Calculated properties

LiSbTeO6 in P312 was studied in r²SCAN+rVV10, where its volume equals 11.9 Å³/atom.

Within r²SCAN, Sc2Ti2O7 in Fd-3m is found to have a net magnetic moment of 0.00 μB/atom.

Within our DFT code (PBEsol), HfO2: polar orthorhombic HfO2 with 4 C and 1 N added, and 3 O removed, in charge state +1, structure a8f32c is found to have an energy from the start of -4.76 eV.

Within r²SCAN, In2Hf4N3 in R-3m is found to have a density of 11.76 g/cm³, an energy above competing phases of 41 meV/atom, a cohesive energy of 6.29 eV/atom and a states at Fermi level of 0.21 per eV per atom.

Within r²SCAN+rVV10, FeAsP3 in P21 is found to have a theoretical band gap of 0.56 eV.

Within our DFT code (r²SCAN), 350 °C-annealed GaSb with an AlSb content of 40% and magnesium doping of 10^19.1 cm⁻³ (growth conditions: 520 °C, anion share 0.5, 10^−3 bar hydrogen) is found to have a log10 of the holes per cm³ of 19.10, an acceptor level of 0.0183 eV, a log10 of the solubility per cm³ of 19.47 and a supersaturation of -0.125 eV.

Ge in Al18Ga28In2N48 was studied in our DFT code (r²SCAN, Freysoldt), where its (+/−) depth equals -0.654 eV, its correlation energy U equals 1.38 eV and its optical ionisation energy equals 1.03 eV.

Within r²SCAN, Na2SrCuH5 in I4/mcm is found to have a net magnetic moment of 0.00 μB/atom.

The (010) surface of TiOCl2 in Imm2 was studied in r²SCAN+rVV10, where its surface energy equals 0.12 J/m2.

Within GGA-PBE, the TiN/1.8 nm HfO2/0.7 nm SiO2 gate stack with 3 N in the O layer is found to have a work of separation of 6.93 J/m².

Rb4SiO4 in P4_2/nmc was studied in r²SCAN, where its formation energy equals -2.12 eV/atom.

Within r²SCAN, the point defect H(i) in Ca5Pt2Sb in I4/mcm is found to have a binding energy of one added H atom of 0.94 eV, a volume that one added H atom takes up of -5.2 Å³ and a change of the cell's net moment with one H atom added of 0.00 μB.

Lu3Si5 on Si, doped to 3 × 10²⁰ cm⁻³ was studied in PBEsol interface lineup with HSE06 bulk band edges including spin-orbit coupling, where its electron barrier equals 0.331 eV.

Within r²SCAN, V3Zn2Ga2Al5 in P4mm is found to have a volume of 14.2 Å³/atom.

Within our DFT code (PBE), +2% strained Os(0001) at 1000 Pa and 25 °C (remark: counted from water less hydrogen) is found to have an energy of adsorbed O of -0.21 eV.

Within VASP (PBEsol with hybrid band edges), SnSe, doped with 10^18.8 cm⁻³ Tl, grown at 400 °C with anion share 1 is found to have a log10 of the holes per cm³ of 18.88, an acceptor level of 0.00128 eV, a log10 of the compensating charge per cm³ of 12.86 and a supersaturation of -0.434 eV.